DFT results

When BeSnSb2 [I-42d, #122] is calculated with HSE06 hybrid DFT, the theoretical VBM–CBM gap is 0.59 eV.
We ran r2SCAN meta-GGA on a neutral zirconium-site vacancy in MgZr2Pt2 [P4/mbm, #127] (30-atom supercell, elemental reference states) and found that its formation energy is 3.59 eV.
We ran HISS on TaW2B4 [Immm] and found that its density of states N(E) averaged over approximately EF ± 0.4 eV is 0.251 states/eV per atom.
When Nb3Ag2 [I4/mmm] is calculated with HSE06 hybrid DFT (remark: doubtful: it includes the strain energy of another functional's geometry), the formation enthalpy is 0.12 eV atom⁻¹.
We ran DFT (PBEsol) on the (100) surface plane of YTi2Al4 [I4/mmm, #139] (film thickness 6.8 Å) and found that its theoretical VBM–CBM gap is 0.00 eV.
We ran PET-MAD-S 1.6 (machine-learned potential) on SrZn2F6 [P-31m, #162] and found that its arithmetic mean of the Voigt and Reuss shear moduli is 27.01 GPa, its modulus of elasticity (Hill average) is 72.26 GPa, its elastic constant C11 is 115.3 GPa, its elastic constant C12 is 64.31 GPa, its elastic constant C13 is 58.17 GPa and its elastic constant C33 is 86.17 GPa.
When a neutral scandium-site vacancy in ScFeZn4 [F-43m, #216] (supercell of 24 atoms) is calculated with r2SCAN meta-GGA, the density of states N(E) averaged over approximately EF ± 0.4 eV is 0.326 states/eV per atom, the DOS spin polarization near EF is -40.19 %, the total spin magnetic moment of the cell is 7.114 Bohr magnetons and the maximum spin magnetic moment on a single atom is 2.817 Bohr magnetons.
We ran r2SCAN meta-GGA on a neutral platinum-site vacancy in TiMn2Pt [P4/mmm, #123] (32-atom supercell, elemental reference states) and found that its formation energy is 3.90 eV.